Simulation summary

Within r2SCAN, Reuss's bound at 300 K, TmIr3B2 (#191) is found to have a bulk modulus (Reuss bound) at 300 K calculated with r²SCAN of 257.6 GPa.
Within r2SCAN, Reuss's bound at 300 K, antifluorite Be2C is found to have a bulk modulus (Reuss bound) at 300 K calculated with r²SCAN of 196 GPa.
Within r2SCAN, Reuss's bound at 300 K, Na24BeTe7F12 (#215) is found to have a bulk modulus (Reuss bound) at 300 K calculated with r²SCAN of 30.5 GPa.
Ni3InN (Pm-3m) was studied in r2SCAN, Reuss's bound at 300 K, where its bulk modulus (Reuss bound) at 300 K calculated with r²SCAN equals 191 GPa.
Within r2SCAN, Reuss's bound at 300 K, BaEu2SiO5 (#140) is found to have a bulk modulus (Reuss bound) at 300 K calculated with r²SCAN of 89.3 GPa.
cubic Na2S was studied in r2SCAN, Reuss's bound at 300 K, where its bulk modulus (Reuss bound) at 300 K calculated with r²SCAN equals 28 GPa. As measured, Na2S (Fm-3m) has a bulk modulus of 49.4 GPa (antifluorite, isothermal, literature value used as model input).
Within r2SCAN, Reuss's bound at 300 K, SrS2 (#140) is found to have a bulk modulus (Reuss bound) at 300 K calculated with r²SCAN of 50 GPa.
Within r2SCAN, Reuss's bound at 300 K, Ca2BeSi2O7 (P-421m) is found to have a bulk modulus (Reuss bound) at 300 K calculated with r²SCAN of 112.1 GPa.
Within r2SCAN, Reuss's bound at 300 K, Ca2MgNi3N3 (#189) is found to have a bulk modulus (Reuss bound) at 300 K calculated with r²SCAN of 79.4 GPa.
CaPb3Te4 (Pm-3m) was studied in r2SCAN, Reuss's bound at 300 K, where its bulk modulus (Reuss bound) at 300 K calculated with r²SCAN equals 39 GPa.
GeSi2O6 (#14) was studied in r2SCAN, Reuss's bound at 300 K, where its bulk modulus (Reuss bound) at 300 K calculated with r²SCAN equals 25.8 GPa.